Calculated properties

At the DFT-HSE06 level, Cd incorporated on the In sublattice in HgIn2PbCl4 in No. 12 (site fraction 1/6) (remark: doubtful: it relaxed to a cell whose proportions differ from the given one's by over 8%) shows a calculated largest energy gap near the Fermi level of 1.292 eV and a calculated ε(lowest unoccupied) − ε(highest occupied) of 0.000 eV.
At the DFT-HSE06 level, Au incorporated on the Cu sublattice in BaCu2O2 in No. 141 (site fraction 1/12) shows a calculated largest energy gap near the Fermi level of 2.575 eV and a calculated ε(lowest unoccupied) − ε(highest occupied) of 2.575 eV.
According to vdW-DF, Ca2BiSbO6 in No. 146 has a calculated largest energy gap near the Fermi level of 2.578 eV and a calculated ε(lowest unoccupied) − ε(highest occupied) of 2.578 eV.
According to DFT-HSE06, silicon diphosphate in No. 14 has a calculated largest energy gap near the Fermi level of 7.498 eV and a calculated ε(lowest unoccupied) − ε(highest occupied) of 7.498 eV.
At the DFT-HSE06 level, Se incorporated on the S sublattice in Pd2AgS3 in No. 164 (site fraction 1/18) shows a calculated largest energy gap near the Fermi level of 0.496 eV and a calculated ε(lowest unoccupied) − ε(highest occupied) of 0.496 eV.
According to DFT-HSE06, H2Cu3O2F4 in No. 14 (remark: not the ground state) has a calculated largest energy gap near the Fermi level of 4.197 eV, a calculated ε(lowest unoccupied) − ε(highest occupied) of 4.197 eV and a highest spin magnetic moment among all atomic sites of 0.798 μB.
At the HISS level, CsMg2Zn2As3 in Pmmm shows a calculated largest energy gap near the Fermi level of 1.687 eV and a calculated ε(lowest unoccupied) − ε(highest occupied) of 1.687 eV.
As measured, ZnTe (zincblende, F-43m) has a band gap of 2.3 eV. According to r2SCAN+rVV10, zinc telluride in No. 181 has a calculated largest energy gap near the Fermi level of 1.065 eV and a calculated ε(lowest unoccupied) − ε(highest occupied) of 1.065 eV.